First-principles data

According to PBEsol with a finer k-mesh on r2SCAN+rVV10 geometries, a shorted capacitor of polar (Pca21) Hf0.5Zr0.5O2 (001) between Ta-ended TaN(111) electrodes (8 cation planes thick, ordered alloy, rock-salt TaN strained to fit the film, abrupt single-domain model, polarization counted from cubic fluorite, with 1/2 O removed for each outermost cation at its top interface, polarized away from the top interface) (remark: not checked against measurements; an electrode reconstructed; an electrode reconstructed in the reference capacitor; includes any change in the interface's reconstruction) has a reduction energy of the stoichiometric interface (relative to O2 at 0 K, uncorrected) of 4.88 eV per O removed.